Simulation summary

Compound, Symmetry, Case, Theory, Surface energy γ [J m-2]
La₃NiWO₆S₃, P6₃/m, "(11-20) surface, a half layer of La termination above S", r2SCAN, 0.88
LaGaTeO₆, P-31c, "(10-11) surface, a half layer of La termination above O", r2SCAN, 1.27
BiTeSe, C2/m, "(001) surface, BiTe termination above Se", r2SCAN+rVV10, 0.32
K₂Na(CO₃)(HCO₃)·2H₂O, Pnma, "(010) surface, K termination above O", r2SCAN+rVV10, 0.35
aragonite-type strontium carbonate, -, "(101) surface, 2 O termination above SrC", r2SCAN, 0.53
indium antimony telluride (In₃SbTe₂), Immm, "(001) surface, Te termination above In", r2SCAN+rVV10, 0.52
rock-salt mercury(II) telluride, Fm-3m, "(100) surface, HgTe termination above HgTe", r2SCAN+rVV10, 0.38
Dy₃CuGeS₇, P6₃, "(10-10) surface, a half layer of Cu termination above 2 S", r2SCAN, 0.74
PtGaO₂, R-3m, "(01-12) surface, O termination above PtGa", r2SCAN, 1.17
Sr₂SnS₅, P2₁2₁2, "(010) surface, S termination above SrS", r2SCAN, 0.61
Zr₃WN₆, Cmc2₁, "(130) surface, N termination above Zr and N", r2SCAN, 1.65
Sr₂Cu₂ZrS₅, C2/m, "(31-1) surface, Cu termination above SrS", r2SCAN, 0.46
C₈H₄₀N₄O₁₆P₄, P2₁/c, "(001) surface, H (out of HO) termination above H, C (out of CH₂O), 2 H, H (out of HN), a half layer of C, N (out of HN), 2 H, H₂O (out of CH₂O), O, O (out of HO) and O", r2SCAN+rVV10, 0.26
Ba2RhO4, I4/mmm, "(101) surface, ending in half a plane of O over Ba", r2SCAN, 1.09
YMnGe, Pnma, "(101) surface, YGe termination above Y", r2SCAN, 1.26
LaNb₃O₉, P2₁/m, "(10-1) surface, La termination above 2 O", r2SCAN, 0.97